Computed values

At the r²SCAN+rVV10 level, Ba3As4 in Fdd2, orthorhombic (remark: without LO-TO splitting) shows a highest optical phonon frequency at Γ of 230 cm⁻¹. At the HSE06 with spin–orbit coupling level, GeAsTe3 in P-31m, trigonal shows a S (undoped, 300 K) of -553 μV K⁻¹, a S (undoped, 600 K) of -254 μV K⁻¹ and a S (undoped, 900 K) of -155 μV K⁻¹. According to r2SCAN meta-GGA, Ba6ZnRu2O12 in C2/m, monoclinic has an rms displacement u_rms of Ba along [100] at T = 298 K of 0.085 Å, an rms displacement of Ba along the b axis at 298 K of 0.085 Å, a u_rms of Ba along c at 298 K of 0.075 Å, an rms displacement u_rms of Zn along [100] at T = 298 K of 0.089 Å, an rms displacement of Zn along the b axis at 298 K of 0.090 Å and a u_rms of Zn along c at 298 K of 0.075 Å. According to HSE06 with spin–orbit coupling, mobile holes (h⁺) in Ba2MgH6 in P-3m1, trigonal has a maximum S²σ/τ at 300 K of 26 ×10¹⁰ W/(m K² s), a maximum S²σ/τ at 600 K of 48 ×10¹⁰ W/(m K² s) and a maximum S²σ/τ at 900 K of 67 ×10¹⁰ W/(m K² s).